Crystal	Space group	System	Functional	Remark	Result
Hg4ZnS5(1 0 0)	I-4m2, #119	4.1 Å thick film	SOGGA	-	electron affinity (EA) 4.08 eV
NbWMo14	P4/mmm, #123	neutral V_Mo defect (site 5 of 5), simulation box of 32 atoms	PBEsol	-	DOS within ~0.4 eV of E_F 0.596 states/eV per atom
V5Cr3	P4/mmm	(110) surface, 6.1 Å film	r2SCAN	-	surface energy per unit area 3.06 J m-2
Ge6STe5	P1, #1	P_Te defect (site 4 of 5), substitution level 1/10	PET-MAD-S 1.6 (machine-learned potential)	doubtful	energy of substitution 0.59 eV
In5N4P	R3m	(11-20) surface, 7.2 Å film	HSE12	-	calculated smallest direct gap 1.170 eV
PdAuAg6	P-6m2	Zn substituting for Au, 1 in 6	vdW-DF3-opt1	-	DOS within ~0.4 eV of E_F 0.273 states/eV per atom
CoOsF6(11-20)	R-3, #148	10.4 Å thick film	r2SCAN	-	total magnetic moment per atom 0.75 μB per atom
WRhAl2	Cmmm, #65	-	revTPSS	-	DOS within ~0.4 eV of E_F 0.538 states/eV per atom
KNdW2O8	C2/m	neutral W vacancy (4-fold site), 24-atom cell	DD-r2SCANH	-	M_tot per cell 6 μ_B; max. atomic spin moment m_s 2.706 μ_B
Sn3Ge3S4Te2	Cm, #8	-	r2SCAN	doubtful: it includes the strain energy of another functional's geometry	ΔH_f -0.21 eV per atom
AgZnPS4(1 0 0)	I-4, #82	14.2 Å thick film	HSE06	-	valence band maximum below the vacuum level 6.80 eV
Ti3NbMn4	Pmmm	V substituting for Ti (14-fold site), 1 in 12	PET-OMAD-S (machine-learned potential)	-	energy of substitution -0.11 eV